Computed values

Within LAK on r²SCAN geometries, GaSb:Si (F-43m, N_Si = 2.7×10²⁰ cm⁻³, 1.56% of Sb sites) (periodic array of neutral dopants, at the undoped r2SCAN+rVV10 lattice, no spin-orbit coupling) (remark: not checked against measurements) is found to have a doped-to-undoped band velocity ratio at the Fermi surface, corrected for supercell band folding of 0.99, a spectral weight of the band crossing E_F after unfolding of 99 %, a Si character of the band at the Fermi surface of 0.8 % and a projection of the pristine host band onto the atom the dopant replaces, at the Fermi surface of 1.2 %.
the 2H polytype of WSe2 (P63/mmc) with sulfur replacing 6.25% of the selenium (2.0×10²¹ dopant atoms per cm³) (bulk layered crystal, periodic array of neutral dopants, at the undoped r2SCAN+rVV10 lattice, no spin-orbit coupling) was studied in HSE06 on r²SCAN+rVV10 geometries (remark: not checked against measurements), where its CB group velocity divided by that of the pristine host, corrected for supercell folding and taken at the level one electron per impurity atom would reach equals 0.98, its unfolded conduction-band spectral weight at the Fermi level expected for one electron per dopant equals 94 %, its fraction of conduction-band weight on sulfur at the level one electron per dopant would fill to equals 1.6 % and its fraction of the conduction band on the replaced host atom prior to doping, at the filling level for one electron per dopant equals 2.3 %.
Within LAK on r²SCAN+rVV10 geometries, HfS2 (P-3m1) with N replacing 5.56% of the S atoms, i.e. 1.7×10²¹ N atoms per cm³ (bulk layered crystal, periodic array of neutral dopants, at the undoped r2SCAN+rVV10 lattice, no spin-orbit coupling) (remark: not checked against measurements) is found to have a doped-to-undoped band velocity ratio at the Fermi surface, corrected for supercell band folding of 0.86, a spectral weight of the band crossing E_F after unfolding of 91 %, a N character of the band at the Fermi surface of 2.1 % and a projection of the pristine host band onto the atom the dopant replaces, at the Fermi surface of 5.1 %.
Within LAK on r²SCAN+rVV10 geometries, Ta-substituted 2H-MoTe2 (P63/mmc, 4.17% of Mo replaced, N_Ta = 5.4×10²⁰ cm⁻³) (bulk layered crystal, periodic array of neutral dopants, at the undoped r2SCAN+rVV10 lattice, no spin-orbit coupling) (remark: not checked against measurements) is found to have a doped-to-undoped band velocity ratio at the Fermi surface, corrected for supercell band folding of 0.89, a spectral weight of the band crossing E_F after unfolding of 71 %, a Ta character of the band at the Fermi surface of 5.0 % and a projection of the pristine host band onto the atom the dopant replaces, at the Fermi surface of 2.9 %.
2H-WS2 (P63/mmc) with Se on 6.25% of the S sites (2.3×10²¹ cm⁻³) (bulk layered crystal, periodic array of neutral dopants, at the undoped r2SCAN+rVV10 lattice, no spin-orbit coupling) was studied in LAK on r²SCAN+rVV10 geometries (remark: not checked against measurements), where its CB group velocity divided by that of the pristine host, corrected for supercell folding and taken at the level one electron per impurity atom would reach equals 1.04, its unfolded conduction-band spectral weight at the Fermi level expected for one electron per dopant equals 99 %, its fraction of conduction-band weight on selenium at the level one electron per dopant would fill to equals 2.7 % and its fraction of the conduction band on the replaced host atom prior to doping, at the filling level for one electron per dopant equals 2.6 %.
Within HSE06 on r²SCAN geometries, InP (F-43m) with 6.25% of the In atoms replaced by Al (1.2×10²¹ cm⁻³) (periodic array of neutral dopants, at the undoped r2SCAN+rVV10 lattice, no spin-orbit coupling) (remark: not checked against measurements) is found to have a CB group velocity divided by that of the pristine host, corrected for supercell folding and taken at the level one electron per impurity atom would reach of 0.98, an unfolded conduction-band spectral weight at the Fermi level expected for one electron per dopant of 97 %, a fraction of conduction-band weight on aluminum at the level one electron per dopant would fill to of 1.8 % and a fraction of the conduction band on the replaced host atom prior to doping, at the filling level for one electron per dopant of 3.5 %.
Within r²SCAN, InAlP2 (P-4m2) with Mg on 6.25% of the Al sites (6.8×10²⁰ cm⁻³) (ordered alloy, periodic array of neutral dopants, at the undoped r2SCAN lattice, no spin-orbit coupling) (remark: not checked against measurements) is found to have a doped-to-undoped band velocity ratio at the Fermi surface, corrected for supercell band folding of 0.97, a spectral weight of the band crossing E_F after unfolding of 93 %, a Mg character of the band at the Fermi surface of 0.4 % and a projection of the pristine host band onto the atom the dopant replaces, at the Fermi surface of 0.3 %.
AlN (P63mc) with O on 1.39% of the N sites (6.7×10²⁰ cm⁻³) (periodic array of neutral dopants, at the undoped r2SCAN lattice, no spin-orbit coupling) was studied in r²SCAN (remark: not checked against measurements), where its doped-to-undoped band velocity ratio at the Fermi surface, corrected for supercell band folding equals 0.79, its spectral weight of the band crossing E_F after unfolding equals 73 %, its O character of the band at the Fermi surface equals 4.8 % and its projection of the pristine host band onto the atom the dopant replaces, at the Fermi surface equals 0.7 %.
Within HSE06 on r²SCAN geometries, InGaZnO4 (R3m) with La on 11.1% of the Ga sites (1.4×10²¹ cm⁻³) (crystal with Ga and Zn in separate layers, periodic array of neutral dopants, at the undoped r2SCAN lattice, no spin-orbit coupling) (remark: not checked against measurements) is found to have a CB group velocity divided by that of the pristine host, corrected for supercell folding and taken at the level one electron per impurity atom would reach of 1, an unfolded conduction-band spectral weight at the Fermi level expected for one electron per dopant of 91 %, a fraction of conduction-band weight on lanthanum at the level one electron per dopant would fill to of 1.3 % and a fraction of the conduction band on the replaced host atom prior to doping, at the filling level for one electron per dopant of 1.8 %.
In_Mg-doped MgZnO2 (Pmc2_1, 3.12% of Mg sites, 6.6×10^20 cm^-3) (ordered alloy, periodic array of neutral dopants, at the undoped r2SCAN lattice, no spin-orbit coupling) was studied in LAK on r²SCAN geometries (remark: not checked against measurements), where its doped-to-undoped band velocity ratio at the Fermi surface, corrected for supercell band folding equals 0.94, its spectral weight of the band crossing E_F after unfolding equals 77 %, its In character of the band at the Fermi surface equals 15 % and its projection of the pristine host band onto the atom the dopant replaces, at the Fermi surface equals 0.3 %.
SiGe:Se (F-43m, N_Se = 7.3×10²⁰ cm⁻³, 3.12% of Si sites) (ordered alloy, periodic array of neutral dopants, at the undoped r2SCAN lattice, site symmetry -43m, no spin-orbit coupling) was studied in HSE06 on r²SCAN geometries (remark: not checked against measurements; its carriers are neither clearly free nor bound), where its CB group velocity divided by that of the pristine host, corrected for supercell folding and taken at the level one electron per impurity atom would reach equals 0.96, its unfolded conduction-band spectral weight at the Fermi level expected for one electron per dopant equals 63 %, its fraction of conduction-band weight on selenium at the level one electron per dopant would fill to equals 4.4 % and its fraction of the conduction band on the replaced host atom prior to doping, at the filling level for one electron per dopant equals 1.4 %.
Within LAK on r²SCAN geometries, Ga-site-doped GaN (P63mc, [Ca]/([Ca]+[Ga]) = 6.25%, N_Ca = 2.7×10²¹ cm⁻³) (periodic array of neutral dopants, at the undoped r2SCAN lattice, no spin-orbit coupling) (remark: not checked against measurements) is found to have an unfolded valence-band group velocity relative to the undoped host at the one-hole-per-dopant Fermi level of 0.86, a spectral weight remaining in the unfolded VB where the Fermi level would lie for one hole per dopant of 59 %, a Ca site projection of the valence band at the Fermi level of one hole per dopant of 1.2 % and a percentage of valence-band character on the replaced atom in the pristine host at the Fermi energy set by one hole per dopant of 1.5 %.
heavily Mn-doped In2O3 (Ia-3) with 3.12% substitution on the In sublattice (9.5×10²⁰ cm⁻³) (periodic array of neutral dopants, site beside 6 O, at the undoped r2SCAN lattice, site symmetry 2, no spin-orbit coupling) was studied in r²SCAN (remark: not checked against measurements; another form is close in energy, and other methods may prefer it), where its CB group velocity divided by that of the pristine host, corrected for supercell folding and taken at the level one electron per impurity atom would reach equals 0.96, its unfolded conduction-band spectral weight at the Fermi level expected for one electron per dopant equals 93 %, its fraction of conduction-band weight on manganese at the level one electron per dopant would fill to equals 3.3 % and its fraction of the conduction band on the replaced host atom prior to doping, at the filling level for one electron per dopant equals 1.7 %.
Within r²SCAN, Br_Se-doped wurtzite CdSe (P63mc, 6.25% of Se sites, 1.1×10²¹ cm⁻³) (periodic array of neutral dopants, at the undoped r2SCAN+rVV10 lattice, no spin-orbit coupling) (remark: not checked against measurements) is found to have a doped-to-undoped band velocity ratio at the Fermi surface, corrected for supercell band folding of 0.99, a spectral weight of the band crossing E_F after unfolding of 95 %, a Br character of the band at the Fermi surface of 3.8 % and a projection of the pristine host band onto the atom the dopant replaces, at the Fermi surface of 3.4 %.
AlAs (F-43m) with Ge on 6.25% of the As sites (1.4×10²¹ cm⁻³) (periodic array of neutral dopants, at the undoped r2SCAN lattice, no spin-orbit coupling) was studied in LAK on r²SCAN geometries (remark: not checked against measurements; the mass is rough, as the band is strongly mixed), where its doped-to-undoped band velocity ratio at the Fermi surface, corrected for supercell band folding equals 1.03.
Ga-site-doped GaN (P63mc, [Ca]/([Ca]+[Ga]) = 2.78%, N_Ca = 1.2×10²¹ cm⁻³) (periodic array of neutral dopants, at the undoped r2SCAN lattice, no spin-orbit coupling) was studied in HSE06 on r²SCAN geometries (remark: not checked against measurements), where its unfolded valence-band group velocity relative to the undoped host at the one-hole-per-dopant Fermi level equals 0.96, its spectral weight remaining in the unfolded VB where the Fermi level would lie for one hole per dopant equals 82 %, its Ca site projection of the valence band at the Fermi level of one hole per dopant equals 0.3 % and its percentage of valence-band character on the replaced atom in the pristine host at the Fermi energy set by one hole per dopant equals 0.6 %.